sublimation 1/2 In2(dmae)2(Me)4(s) → InC6H16NO(g), molecular crystal, space group Pccn, 4 formula units per primitive cell; rev-vdW-DF2 (remark: this method missed its lab check on differences between like compounds; this functional's sublimation energies depend on the pseudopotentials); magnitude of the static lattice energy (vibrations neglected): 129.0 kJ mol⁻¹; ΔH_subl at 298 K (est., static energy less 2RT): 124.1 kJ mol⁻¹
CH3I_ads on ruthenium (0001); detailed balance with unit sticking on rev-vdW-DF2 (remark: this method missed its lab check on binding energies); log10 k_des (s⁻¹) at 200 °C: 1.9; log10 k_des (s⁻¹) at 300 °C: 4.1; log10 k_des (s⁻¹) at 400 °C: 5.7
the gas-phase reaction Si(OCH3)3(CH2CH2CH3) + cyclo[NHSiH2NHSiH2] → Si(OCH3)2(CH2CH2CH3)(cyclo[NSiH2NHSiH2]) + CH3OH, second reactant: a molecular model of a silazane ring of two Si; surface modeled: silicon nitride; transition-state theory with Eckart tunneling on PBE0-D3(BJ)//ωB97X-D3(BJ) (remark: not checked against measurements; a structure keeps a stray imaginary mode); log10 k_HPL at 100 °C (k in cm³/molecule/s): -31.7; log10 k_HPL at 200 °C (k in cm³/molecule/s): -28.5; log10 k_HPL at 300 °C (k in cm³/molecule/s): -26.4; log10 k_HPL at 400 °C (k in cm³/molecule/s): -24.8
gas-phase dissociation AlMe2(GeH3)⁺ → AlMe(GeH3)⁺ + CH3; ωB97M-V//ωB97X-D3(BJ) (remark: not checked against measurements); dissociation energy D_0: 1.35 eV
SnH3⁻ formation by dissociative electron capture in gaseous SnH3(vinyl) with loss of a C2H3 radical; PBE0-D3(BJ)//ωB97X-D3(BJ) (remark: not checked against measurements); thermochemical reaction threshold ΔE(0 K): 1.29 eV
amorphous InGaZnO4 with 6.9 OH per nm², C atom (bonded to 3 H and N; C-N 1.46 Å) of intact adsorbed ZrCp(NMe2)3, coverage 0.86 per nm²; PBEsol ΔSCF on r2SCAN+rVV10 geometries (remark: its lab check passed, but had no case like this; one small patch, and a learned potential made the glass; the surface is metastable, as it has a lower form; at best metastable, as a reacted form is lower); C 1s BE (vs. E_vac of the adsorbate-free surface, one-point calibration to experiment): 289.45 eV
adsorbed O atom on F-precovered Ir(111), F precoverage 13.6 × 10¹⁴ cm⁻², surface cell area 1.03 nm²; rev-vdW-DF2 (remark: this method missed its lab check on clean surfaces); formation energy w.r.t. H2O(g) + H2(g): 1.38 eV; ΔΔE_ads vs. clean surface (positive = weaker binding): 0.94 eV
gas-phase fragmentation pathway [CrI]⁺ → [I]⁺ + Cr; ωB97M-V//ωB97X-D3(BJ) (remark: not checked against measurements; includes a large, rough spin-orbit shift); dissociation energy D_0: 5.00 eV
Si(100)-(2×1), with one Cl on each dimer atom, recoil ejection of Cl from the surface, kick along the outward normal to the Cl atom, which has 1 Cl-Si bond to the surface and is outermost, 1.18 nm² cell at 0 K, one trajectory after a recoil of 5.107 eV; r2SCAN molecular dynamics; max. Cl restoring force: 2.74 eV/Å; upward shift of the chlorine atom where the force is largest: 0.60 Å; polar emission angle as the Cl comes clear of the surface: 21 °; surface-parallel component of the Cl kinetic energy at escape: 0.07 eV; E_kin of the slab at the instant the ejected Cl clears the surface: 0.35 eV; max. displacement in the slab as the Cl gets clear: 0.26 Å
bare AlN (10-10) substrate, surface Al atom (bonded to 3 N, and to S of the adsorbate; level with the adsorbate-free surface's top heavy atom; Al-N 1.80 to 1.92 Å, Al-adsorbate S 2.54 Å) beside reacted EtSH (split into C2H5S (on Al) and H (on N)), surface coverage 1.08 nm⁻²; r2SCAN ΔSCF on r2SCAN+rVV10 geometries (remark: its lab check passed, but had no case like this; other products may be lower); Al 2p3/2 chemical shift referenced to the substrate's own Al 2p3/2 line: 0.44 eV; ΔBE_initial(Al 2p3/2) vs. substrate peak: 0.46 eV; final-state term of ΔEB(Al 2p3/2) relative to the substrate peak: -0.02 eV
Ga2O3 in the amorphous phase, Ga atom (bonded to 4 O; to 5 O without the defect; 3.80 Å from the defect) at an O vacancy (charge +2; the missing O was bonded to 3 Ga; nearest metals Ga at 2.1 Å, Ga at 2.4 Å, Ga at 3.0 Å, Ga at 3.2 Å and Ga at 3.5 Å); LAK on r2SCAN geometries (remark: such values missed their lab check; a learned potential made the glass; the structure isn't a minimum in HSE06; includes a lasting rearrangement of the glass); C_Q(⁷¹Ga): 24.2 MHz
isolated Au⁰–Tl⁰ atom pair, lowest electronic state found, head-on collision, vs. center-of-mass energy; scalar-relativistic LDA (remark: not checked against measurements); minimum approach distance at an energy of 300 eV: 1.057 Å; minimum approach distance at an energy of 1000 eV: 0.802 Å; minimum approach distance at an energy of 3000 eV: 0.602 Å
gallium replacing one host atom in the outermost plane of the copper (110) surface; RPBE on rescaled rev-vdW-DF2 geometries (remark: the same calculation in rev-vdW-DF2 missed its lab check on pure metals); formation energy of substitutional Ga at the Cu site relative to GaH3(g) − 3/2 H2(g) and Cu(s): -1.87 eV; segregation energy relative to the equivalent site 3.7 Å below the surface (negative if this site is favored): -0.38 eV
amorphous In-Ga-Zn-O (In:Ga:Zn = 2:1:1), O atom (bonded to 2 In and 1 Ga; to 3 In and 1 Ga without the defect; 3.34 Å from the defect) at an O vacancy (charge 0; the missing O was bonded to 4 In; nearest metals In at 1.9 Å, In at 2.2 Å, In at 2.6 Å, In at 2.7 Å and Zn at 3.2 Å); HSE06 on r2SCAN geometries (remark: such values missed their lab check; a learned potential made the glass); C_Q (e²qQ/h) of ¹⁷O: 5.97 MHz
gaseous TiCl⁻, triplet, anion of: titanium monochloride; ωB97M-V//ωB97X-D3(BJ) (remark: the singlet is spin-contaminated, so the true gap is probably about twice this); electronic energy difference (singlet minus triplet): 0.43 eV
gaseous Zn(NH2)2, name: diamidozinc; ωB97M-V//ωB97X-D3(BJ) (remark: not checked against measurements; the ion is at best metastable); electron affinity (adiabatic): -0.30 eV; vertical electron detachment energy of the anion: 0.41 eV